1. monoclinic Ge5 S1 Se1 Te3 (space group Cm, No. 8), (010) facet, 8.2 Å film: DFT-HSE06 electron affinity χ 3.90 eV
2. orthorhombic Ni1 Pt1 Si2 (space group Pmn2$_{1}$, No. 31), v$_\text{Pt}^{0}$ center, 32-atom cell: DFT-PBE mean outward relaxation of the nearest neighbours around the defect -0.110 angstrom, maximum host-atom displacement 0.261 angstrom
3. hexagonal close-packed Mg: DFT-r2SCAN (remark: doubtful: the k-mesh, or the interpolation on it, may be too coarse) lattice parameter a 3.145 angstrom, c lattice constant 5.252 angstrom, mean nearest-neighbour distance 3.145 angstrom; vs experiment: a = 3.209, c = 5.211 Å (hcp)
4. trigonal S1 Se1 Te2 Zn4 (space group P3m1, No. 156): DFT-PBEsol lowest zone-centre optic mode frequency (negative when imaginary) 34.38 cm^-1